| crystal | space group | functional | result |
|---|---|---|---|
| GaScAl2N4 | #8 | hybrid DFT (HSE06) | calculated density 5.012 g/cc; average nearest-neighbor distance 2.043 angstrom; lattice constant a 9.817 angstrom; b lattice parameter 2.979 angstrom; unit-cell edge length c 5.171 angstrom; lattice angle β of the conventional cell 100.1 degrees |
| MgPb4Se2S3 | #44 | DFT-PBEsol | calculated density 7.260 g/cc; average nearest-neighbor distance 2.832 angstrom; lattice constant a 4.090 angstrom; b lattice parameter 5.934 angstrom; unit-cell edge length c 20.87 angstrom; average distance between S and its 6 nearest neighbours 2.918 angstrom |
| Y4O4I3Br | #8 | r²SCAN+D3(BJ) | calculated density 5.297 g/cc; average nearest-neighbor distance 2.525 angstrom; lattice constant a 21.27 angstrom; b lattice parameter 3.885 angstrom; unit-cell edge length c 6.716 angstrom; lattice angle β of the conventional cell 95.91 degrees |
| HfSnO4 | I41/a | DFT (r2SCAN) | calculated density 8.832 g/cc; average nearest-neighbor distance 2.003 angstrom; lattice constant a 5.071 angstrom; unit-cell edge length c 10.56 angstrom; average distance between Hf and its 4 nearest neighbours 2.123 angstrom; average distance between Sn and its 4 nearest neighbours 1.980 angstrom |